adsorbed cyclo[CH(SiH<sub>3</sub>)CHCHCHCH] on C54-phase TiSi<sub>2</sub>(111) (Si termination); detailed balance with unit sticking on r2SCAN+rVV10//rev-vdW-DF2 (remark: the same calculation in rev-vdW-DF2 missed its lab check on binding energies; some starts fell apart, so it may be short-lived); log10 k<sub>des</sub>(200 °C) in s⁻¹ 10.3; log10 k<sub>des</sub>(300 °C) in s⁻¹ 11.4; log10 k<sub>des</sub>(400 °C) in s⁻¹ 12.2